Simulation summary

Q: What does HISS give for the (1 1 0) face of CoRu$_{4}$Ta$_{2}$Ti$_{3}$ (P4mm) (4.3 Å film)?
A: The average DOS within approximately ±0.2 eV of the Fermi level is 0.641 states/eV per atom.